{"formula": "KMo₅SeS₉", "sg": "P-1", "xc": "r²SCAN", "magnetization M [Bohr magnetons per atom]": 0.00}
{"formula": "GaSn₄Bi", "sg": "P-3m1", "xc": "r²SCAN", "magnetization M [Bohr magnetons per atom]": 0.00}
{"formula": "KAgMgSnO₄", "sg": "P2₁/c", "xc": "r2SCAN+rVV10", "magnetization M [Bohr magnetons per atom]": 0.00}
{"formula": "Ca₂ZrO₃", "sg": "P6₃/mmc", "xc": "r²SCAN", "magnetization M [Bohr magnetons per atom]": 0.00}
{"formula": "Hg₁₇Te₂", "sg": "Pm", "xc": "r2SCAN+rVV10", "magnetization M [Bohr magnetons per atom]": 0.00}
{"formula": "La₄TiO₄Se₄", "sg": "C2/m", "xc": "HSE", "magnetization M [Bohr magnetons per atom]": 0.00}
{"formula": "Ti₆Pt₇Ge₅Sb₂", "sg": "P1", "xc": "r²SCAN", "magnetization M [Bohr magnetons per atom]": 0.00}
{"formula": "Cd₂SnGeP₄", "sg": "I-4", "xc": "r²SCAN", "magnetization M [Bohr magnetons per atom]": 0.00}
{"formula": "RuPt", "sg": "R-3m", "xc": "r²SCAN", "magnetization M [Bohr magnetons per atom]": 0.00}
{"formula": "Cu₂NiAl", "sg": "P4/mmm", "xc": "r²SCAN", "magnetization M [Bohr magnetons per atom]": 0.00}
{"formula": "Ag11V12IF72", "sg": "Pm", "xc": "r²SCAN", "magnetization M [Bohr magnetons per atom]": 0.00}
{"formula": "TaWMoRe", "sg": "F-43m", "xc": "r²SCAN", "magnetization M [Bohr magnetons per atom]": 0.00}